The (10-10) surface plane of CaGa2 [P63/mmc] (t_film = 7.8 Å) was studied in PET-OMat-S (machine-learned potential), where its surface energy γ equals 1.17 J/m².
Within PBE, the (10-11) surface plane of rhombohedral aluminium carbide (t_film = 14.4 Å) is found to have a surface energy γ of 1.46 J/m².